gaseous Mo(CO)(PMe3)⁺, sextet, cation of: carbonyl(trimethylphosphine)molybdenum by ωB97X-D3(BJ) → Mo Hirshfeld charge 0.40 e, Hirshfeld charge of the carbonyl ligand 0.16 e, Hirshfeld charge on the trimethylphosphine ligand 0.45 e, Hirshfeld atomic spin population of molybdenum 4.62, Hirshfeld ρ_s(CO ligand) 0.24, Hirshfeld spin population on the PMe3 ligand 0.15
gaseous GeH3(vinyl), name: vinylgermane by CCSD(T)//ωB97X-D3(BJ) (remark: not checked against measurements) → vertical IP 10.39 eV, adiabatic IP 9.77 eV
solid Ga(PMe3)Cl3, molecular crystal, space group P21/m, 2 formula units per primitive cell, hypothetical packing copied from the Al analogue by r²SCAN+rVV10//rev-vdW-DF2 (remark: the same calculation in rev-vdW-DF2 missed its lab check on differences between like compounds; melting and decomposition are ignored) → log₁₀(P_sat/Pa) at 25 °C -4.8, log₁₀(P_sat/Pa) at 125 °C 0.3, log₁₀(P_sat/Pa) at 175 °C 2.0, log₁₀(P_sat/Pa) at 225 °C 3.4, sublimation point at 1 Torr 451 K
polar orthorhombic (Pca21) Hf0.5Zr0.5O2 with Ti on 6.25% of the cation sites, clamped to the polar phase's (111) plane at +1% biaxial strain, in its own lowest orientation, one quasi-random Hf15Zr15Ti2O64 cell by HSE06 on r²SCAN+rVV10 geometries (remark: not checked against measurements) → relative energy with respect to the ferroelectric Pca2_1 film 0.0 meV per formula unit
gas-phase abstraction Ru(C6H6)(chd) + CH3 → Ru(cyclo[CH2CHCHCHCHCH])(C6H6) + CH4, chd: 1,3-cyclohexadiene by ωB97M-V//ωB97X-D3(BJ) (remark: this method missed its lab check on transition metals' reaction enthalpies) → reaction enthalpy ΔH_r (298 K) -85.8 kJ/mol, ΔG_rxn (100 °C, 1 bar) -84.7 kJ/mol, ΔG_rxn (200 °C, 1 bar) -84.3 kJ/mol, ΔG_rxn (300 °C, 1 bar) -83.7 kJ/mol, ΔG_rxn (400 °C, 1 bar) -83.1 kJ/mol
w-ZnO:Mg with Mg at 33.3% of cation sites, (0001) film at -1% biaxial strain, one quasi-random Zn32Mg16O48 cell by LDA (remark: not checked against measurements) → κ_⊥ (static, perpendicular to c, fixed strain) 7.46, static k value along c at fixed strain 8.23
the gas-phase reaction Hf(NHtBu)(OMe)3 → Hf(NH2)(OMe)3 + Me2C=CH2 by transition-state theory on PBE0-D3(BJ) (remark: not checked against measurements) → log10[k∞(200 °C)/s⁻¹] -18.0, log10[k∞(300 °C)/s⁻¹] -12.5, log10[k∞(400 °C)/s⁻¹] -8.6
Mg_Si in TaSi2(10-12) (Si termination, depth 1.9 Å) by RPBE on rescaled rev-vdW-DF2 geometries (remark: the same calculation in rev-vdW-DF2 missed its lab check on pure metals) → formation energy of substitutional Mg on the Si site (referenced to the elemental solids) 2.03 eV, segregation energy ΔE_seg referenced to a like site 4.2 Å beneath the surface (negative values favour this site) 0.46 eV
gaseous WS, name: tungsten monosulfide by ωB97M-V without VV10//ωB97X-D3(BJ) (remark: a ground state's spin is unsure) → permanent dipole moment 2.26 D
AlCl3 on the bare molybdenum (110) surface, coverage 0.89 per nm², intact by rev-vdW-DF2 (remark: the same calculation in r2SCAN+rVV10 missed its lab check; at best metastable, as a reacted form is lower in r2SCAN+rVV10) → ΔE_ads relative to ½ Al2Cl6(g) -1.91 eV
individual Al atom on a free-standing 1H-MoS2 membrane with a single-atom Mo vacancy by RPBE on r²SCAN+rVV10 geometries (remark: the same calculation in r2SCAN+rVV10 missed its lab check) → −ΔE_ads at the most stable site, relative to the free atom 6.81 eV, ΔE at the most stable site, relative to an adatom on the defect-free sheet -5.82 eV
wurtzite indium nitride, As replacing N (As_N) by r²SCAN → N_unpaired (q = +1) 1, N_unpaired (q = 0) 0.0, As local moment for q = +1 (PAW sphere) 0.15 μB
gas-phase dissociative ionization e⁻ + SnEt4 → SnEt3⁺ + C2H5 + 2 e⁻ by B2GP-PLYP-D3(BJ)//ωB97X-D3(BJ) (remark: not checked against measurements) → thermodynamic energy threshold E_thr at 0 K 8.81 eV
OH-terminated amorphous HfO2 (6.7 OH nm⁻²), surface O atom (bonded to 4 Hf; 3.2 Å below the surface's top heavy atom; one of 2 alike) by PBEsol ΔSCF on r²SCAN+rVV10 geometries (remark: its lab check passed, but had no case like this; one small patch, and a learned potential made the glass) → O 1s BE (vs. E_vac, one-point calibration to experiment) 534.60 eV, O 1s core-level shift with respect to the substrate line 0.09 eV
amorphous In-Ga-Zn-O (In:Ga:Zn = 1:2:1), Ga atom (bonded to 4 O; 3.41 Å from the defect) at an O vacancy (charge +2; the missing O was bonded to 3 Ga; nearest metals Ga at 2.5 Å, Ga at 2.7 Å, Ga at 3.3 Å, Zn at 3.3 Å and Zn at 3.4 Å) by HSE06 on r²SCAN geometries (remark: such values missed their lab check; a learned potential made the glass; includes a lasting rearrangement of the glass) → ⁷¹Ga C_Q -22.7 MHz
amorphous indium zinc oxide with an atomic In:Zn ratio of 1:2, Zn atom (bonded to 4 O; 3.34 Å from the defect) at an O vacancy holding one H (charge +1; as H on metal; the missing O was bonded to 1 In and 2 Zn; nearest metals Zn at 1.9 Å, In at 2.0 Å, Zn at 2.0 Å, In at 3.2 Å and Zn at 3.3 Å) by HSE06 on r²SCAN geometries (remark: such values missed their lab check; a learned potential made the glass) → ⁶⁷Zn quadrupolar coupling constant C_Q 26.2 MHz